compound & system & theory & remark & result \\
\hline
elementary step CCHCHCHC* + * → CCHCHCC* + H* on Ru(10$\bar{1}$5) & - & r2SCAN+rVV10//rev-vdW-DF2 & the same calculation in rev-vdW-DF2 missed its lab check & activation energy (E$_{a}$) relative to the adsorbed reactant state 0.92 eV \\
dissociation of adsorbed AlHCl2 into adsorbed AlCl2 and H on Mo(110) & - & rev-vdW-DF2 & this method missed its lab check & activation energy (E$_{a}$) relative to the adsorbed reactant state 0.11 eV; transition-state energy relative to the gas-phase reactant -2.49 eV \\
CHCHC* → CCHC* + H* on Rh(111) precovered with 4.0 N/nm² & slab area 1.01 × 10⁻¹⁴ cm² per cell & RPBE//rev-vdW-DF2 & the layer rearranges into a higher form than its reference, and a lower one may exist & activation energy (E$_{a}$) relative to the adsorbed reactant state 0.96 eV; reverse reaction barrier with respect to separately adsorbed products 0.39 eV; transition-state destabilization relative to the clean surface, both energies referenced to the gas (positive = less stable) 0.49 eV \\
the reaction MoO2Cl2* → MoO2Cl* + Cl* on Si-terminated tetragonal MoSi2(112) precovered with 16.9 Si per nm² & 1.24 nm² cell & optB88-vdW//rev-vdW-DF2 & the same calculation in rev-vdW-DF2 missed its lab check on clean surfaces' barriers; the surface itself rearranges; the layer rearranges into a lower form than its reference; the layer has a lower arrangement that the search missed; counts from the reactant's rearranged layer & activation energy (E$_{a}$) relative to the adsorbed reactant state 0.33 eV \\
reaction cyclo[CH2CH2CH2CHCHCH]* → chd* + H* on Al-terminated γ-TiAl(110) & chd: 1,3-cyclohexadiene & rev-vdW-DF2 & this method missed its lab check & activation energy (E$_{a}$) relative to the adsorbed reactant state 1.03 eV \\
reaction AlH2(N(CH3)2)* → AlH2* + N(CH3)2* on Al-terminated θ-CuAl2(001) & - & optB88-vdW//rev-vdW-DF2 & the same calculation in rev-vdW-DF2 missed its lab check & activation energy (E$_{a}$) relative to the adsorbed reactant state 0.96 eV; transition-state energy relative to the gas-phase reactant -1.35 eV \\
elementary step CH$_{3}$CH$_{2}$CH$_{3}$* + * → CH$_{3}$CH$_{2}$CH$_{2}$* + H* on Ir(111) & - & r2SCAN+rVV10//rev-vdW-DF2 & the same calculation in rev-vdW-DF2 missed its lab check & activation energy (E$_{a}$) relative to the adsorbed reactant state 0.53 eV; transition-state energy relative to the gas-phase reactant -0.02 eV \\